Simulation summary

[DFT-LDA] ordered Cd0.625Hg0.375Te [Pm, no. 6], Pm order with 33% unlike pairs: formation energy from the elements = -0.3 eV per atom
[DFT (PBE)] KBiHf2O6 [Pmm2, no. 25] (remark: doubtful: it includes the strain energy of another functional's geometry): formation energy from the elements = -2.7 eV per atom